DFT results

| compound | symmetry | case | functional | remark | result |
|---|---|---|---|---|---|
| tetragonal InGa2Al2N5 | I4mm | neutral aluminum-on-gallium antisite (6-fold site), supercell size: 50 atoms, reference: pure elements | hybrid DFT (HSE06) | doubtful: it includes the strain energy of another functional's geometry | defect formation enthalpy ΔHf -2.5 eV |
| PdCl2 | - | 2D sheet | HISS | - | electron affinity χ 4.9 eV |
| orthorhombic HfSnS4 | Pmc21 | 2D sheet, 3 layers thick | vdW-DF-cx | - | electron affinity χ 6.2 eV |
| rhombohedral Sc2C | R-3m | (10-11) slab, 14.1 Å thin film | HISS | - | workfunction 3.1 eV |
| monoclinic TiMo3S7Se | Pm | arsenic substitutional on sulfur (site 6 of 7), on 1 of 28 sublattice sites | r²SCAN+D3(BJ) | - | a 5.603 Å; lattice constant b 3.204 Å; unit cell dimension c 12.37 Å; average bond length at the dopant site (3 nearest neighbors) 2.642 Å; ΔV/V (per-atom volumes) 0.533 % |
| tetragonal Mo4Al3 | I4/mmm | lead substitutional on aluminum (next to 8 Al and 6 Mo), on 1 of 15 sublattice sites | vdW-DF3-opt1 | doubtful: it includes the strain energy of another functional's geometry | substitutional energy 1.9 eV |
| rhombohedral Li3CuCl4 | R3m | (11-20) slab, 3.8 Å thin film | HISS | - | calculated minimum direct energy gap 5.737 eV |
| Sn2Si5CGe6 | P1 | neutral Ge vacancy (site 2 of 6), 28-atom cell, from the pure elements | hybrid DFT (HSE06) | doubtful: it includes the strain energy of another functional's geometry | defect formation enthalpy ΔHf 1.7 eV |